Formula, Space group, System, Method, Remark, Result
ordered Ge₀.₂₅Si₀.₇₅, "P4̄m2, no. 115", "point defect H_{Ge}, chemically ordered alloy", r2SCAN with HSE06 band edges, a less sure level; this method missed its lab check on levels, "zero-phonon transition energy for hole capture by the q = -1 defect 0.74 eV; reorganisation energy λ for hole capture by a centre of charge -1 0.27 eV; mean phonon energy E_ph for capture of a hole by the -1 charge state 37 meV; S (Huang–Rhys, lower bound) for h⁺ capture at q = -1 7.4; classical NMP hole-capture barrier (initial charge state -1) 0.20 eV; free-to-bound emission linewidth at room temperature (hole capture in charge state -1) 0.30 eV"
3R-MoS₂, -, point defect Ti_{Mo}, DD-RSH-CAM, this method missed its lab check on levels, no-phonon line energy for electron trapping by the defect in charge state -1 0.76 eV; Franck–Condon shift for electron capture at charge -1 0.02 eV; luminescence peak if a centre of charge -1 captures an electron radiatively 0.74 eV; luminescence band width at room temperature for capture of an electron by the defect with charge -1 0.08 eV
CaF2, Fm-3m, interstitial Ti, r2SCAN with HSE06 band edges, a lower state may be missing; the guest may have taken a host atom's site; an unsure finite-size correction, no-phonon line energy for electron trapping by the defect in charge state +3 5.71 eV; Franck–Condon shift for electron capture at charge +3 2.59 eV; luminescence band width at room temperature for capture of an electron by the defect with charge +3 0.92 eV
ZrO2, Pca21, "vanadium (V, which isn't a vacancy) on Zr's site", HSE06, this method missed its lab check on levels, "no-phonon line energy for electron trapping by the defect in charge state 0 2.95 eV; Franck–Condon shift for electron capture at charge 0 1.60 eV; average phonon energy for electron capture in charge state 0 75 meV; HR factor S, lower limit (e⁻ capture, charge state 0) 21.4; classical electron capture barrier ΔE_b (initial charge 0) 0.29 eV; luminescence peak if a centre of charge 0 captures an electron radiatively 1.36 eV"
monoclinic HfO2, P21/c, "N on O's site, on the 4e site with 3 Hf + 1 O neighbours at a mean 2.19 Å", HSE06, not checked against measurements, "no-phonon line energy for electron trapping by the defect in charge state 0 3.54 eV; Franck–Condon shift for electron capture at charge 0 1.30 eV; average phonon energy for electron capture in charge state 0 50 meV; HR factor S, lower limit (e⁻ capture, charge state 0) 25.8; classical electron capture barrier ΔE_b (initial charge 0) 0.96 eV; luminescence peak if a centre of charge 0 captures an electron radiatively 2.24 eV"
wurtzite AlN, -, point defect Tiᵢ, r2SCAN with HSE06 band edges, a lower state may be missing; an unsure finite-size correction, "no-phonon line energy for electron trapping by the defect in charge state +3 3.27 eV; Franck–Condon shift for electron capture at charge +3 0.75 eV; average phonon energy for electron capture in charge state +3 89 meV; HR factor S, lower limit (e⁻ capture, charge state +3) 8.4; classical electron capture barrier ΔE_b (initial charge +3) 2.13 eV; luminescence band width at room temperature for capture of an electron by the defect with charge +3 0.63 eV"
ordered InAs₀.₂₅P₀.₇₅, "P4̄3m, no. 215", "point defect Alᵢ, chemically ordered alloy", r2SCAN+rVV10 with HSE06 band edges, a lower state may be missing; an unsure finite-size correction, zero-phonon transition energy for hole capture by the q = +2 defect 0.66 eV
3C-SiC, -, point defect Coᵢ, DD-RSH-CAM, a lower state may be missing; a charge may not be stable; this method missed its lab check on levels, no-phonon line energy for electron trapping by the defect in charge state +2 2.21 eV; Franck–Condon shift for electron capture at charge +2 0.23 eV; luminescence peak if a centre of charge +2 captures an electron radiatively 1.98 eV; luminescence band width at room temperature for capture of an electron by the defect with charge +2 0.44 eV
zinc blende AlAs, "F4̄3m, no. 216", point defect Ir_{Al}, HSE06, -, "no-phonon line energy for electron trapping by the defect in charge state +1 1.40 eV; Franck–Condon shift for electron capture at charge +1 0.26 eV; average phonon energy for electron capture in charge state +1 27 meV; HR factor S, lower limit (e⁻ capture, charge state +1) 9.5; classical electron capture barrier ΔE_b (initial charge +1) 1.25 eV; luminescence peak if a centre of charge +1 captures an electron radiatively 1.14 eV"
zinc blende BP, -, point defect Sn_{P}, r2SCAN with HSE06 band edges, this method missed its lab check on levels, no-phonon line energy for electron trapping by the defect in charge state 0 1.27 eV
ordered Hf₀.₅Zr₀.₅O₂, "Cmmm, no. 65", point defect Ti_{Hf}, HSE06, this method missed its lab check on levels, "zero-phonon transition energy for hole capture by the q = -1 defect 3.56 eV; reorganisation energy λ for hole capture by a centre of charge -1 1.19 eV; mean phonon energy E_ph for capture of a hole by the -1 charge state 75 meV; S (Huang–Rhys, lower bound) for h⁺ capture at q = -1 15.7; classical NMP hole-capture barrier (initial charge state -1) 1.18 eV; vertical emission energy for radiative hole capture by the -1 state 2.37 eV"
hexagonal La2O3, P-3m1, Mo on La's site, DD-RSH-CAM, -, "no-phonon line energy for electron trapping by the defect in charge state +3 3.43 eV; Franck–Condon shift for electron capture at charge +3 1.27 eV; average phonon energy for electron capture in charge state +3 85 meV; HR factor S, lower limit (e⁻ capture, charge state +3) 15.0; classical electron capture barrier ΔE_b (initial charge +3) 0.91 eV; luminescence peak if a centre of charge +3 captures an electron radiatively 2.15 eV"
rutile (TiO₂), -, point defect Sr_{Ti}, r2SCAN with HSE06 band edges + a polaron self-interaction correction, a charge may not be stable, "no-phonon line energy for electron trapping by the defect in charge state -1 3.10 eV; Franck–Condon shift for electron capture at charge -1 1.01 eV; average phonon energy for electron capture in charge state -1 62 meV; HR factor S, lower limit (e⁻ capture, charge state -1) 16.3; classical electron capture barrier ΔE_b (initial charge -1) 1.08 eV; luminescence band width at room temperature for capture of an electron by the defect with charge -1 0.65 eV"
InAl7N8, Cm, "P on N's site, an ordered alloy, on the 2a site with 4 Al neighbours at a mean 1.94 Å", DD-RSH-CAM, -, "no-phonon line energy for electron trapping by the defect in charge state +1 3.93 eV; Franck–Condon shift for electron capture at charge +1 0.86 eV; average phonon energy for electron capture in charge state +1 61 meV; HR factor S, lower limit (e⁻ capture, charge state +1) 14.1; classical electron capture barrier ΔE_b (initial charge +1) 2.74 eV; luminescence peak if a centre of charge +1 captures an electron radiatively 3.07 eV"
cuprite (copper(I) oxide), -, boron replacing copper, HSE06, -, no-phonon line energy for electron trapping by the defect in charge state +1 1.54 eV; Franck–Condon shift for electron capture at charge +1 0.86 eV; average phonon energy for electron capture in charge state +1 29 meV; classical electron capture barrier ΔE_b (initial charge +1) 0.14 eV; luminescence peak if a centre of charge +1 captures an electron radiatively 0.68 eV; luminescence band width at room temperature for capture of an electron by the defect with charge +1 0.52 eV
ZnInGaO4, R3m, Sr on Ga's site, HSE06, not checked against measurements, "no-phonon line energy for electron trapping by the defect in charge state 0 2.30 eV; Franck–Condon shift for electron capture at charge 0 0.95 eV; average phonon energy for electron capture in charge state 0 46 meV; HR factor S, lower limit (e⁻ capture, charge state 0) 20.8; classical electron capture barrier ΔE_b (initial charge 0) 0.48 eV; luminescence peak if a centre of charge 0 captures an electron radiatively 1.35 eV"